{"compound": "CoPtSi2", "space_group": "P2_1", "system": "(001) slab, 14.1 Å thin film", "method": "PBEsol", "surface energy σ [J/m²]": 1.27}
{"compound": "LiZnP (lithium zinc phosphide)", "system": "(110)-cut slab, ~14 Å thick, outermost Li replaced by Ag", "method": "r2SCAN", "conduction band minimum below the vacuum level [eV]": 3.64}
{"compound": "Al2InGa3AsN5", "space_group": "P3", "method": "PET-MAD-S 1.6 (machine-learned potential)", "ΔEf [eV/atom]": -0.69}
{"compound": "ZrTiO4", "space_group": "I41/a", "system": "(001) surface, 7.8 Å film", "method": "PBE", "E_vac − E_VBM [eV]": 7.38}
{"compound": "GaAlP2", "space_group": "R3m", "system": "neutral Ga-on-P antisite (next to 1 Al and 3 Ga), 28-atom cell", "method": "PBEsol", "remark": "doubtful: the moment doesn't fit the electron count, so bands are partly filled on this k-mesh", "total spin magnetic moment of the cell [Bohr magnetons]": 1.754, "maximum local spin moment [Bohr magnetons]": 0.268}
{"compound": "ThCr2Si2-type Ba122", "system": "neutral Ba vacancy defect, 25-atom cell, chemical potentials of the pure elements", "method": "PBEsol", "remark": "doubtful: it includes the strain energy of another functional's geometry", "E_f [eV]": 3.04}
{"compound": "Al5GaSb2As4", "space_group": "P3m1", "method": "PBEsol", "remark": "doubtful", "computed energy band gap [eV]": 0.21}
{"compound": "Sc3Al2InN6", "space_group": "Cm", "method": "PET-OMat-S (machine-learned potential)", "polycrystalline shear wave velocity [km s⁻¹]": 5.087, "elastic Debye temperature θD [K]": 758.0}